ScAlCO (P63mc, No. 186), gap: HSE06, wavelength: 589, thickness: 500; r2SCAN+rVV10 with independent particles and HSE06's gap, at long wavelengths; long-wavelength refractive index (IPA): 2.55; static birefringence Δn (IPA): 0.213
B2AsP (I-42d, No. 122), gap: HSE06, wavelength: 589, thickness: 500; r2SCAN+rVV10 with independent particles and HSE06's gap, at long wavelengths; long-wavelength refractive index (IPA): 2.93; static birefringence Δn (IPA): 0.009